DFT results

the (100) NiPtCo₂ surface [I4/mmm, No. 139] (d_slab = 7.2 Å) was studied in MS1, where its magnetic moment equals 1.3 μB/atom.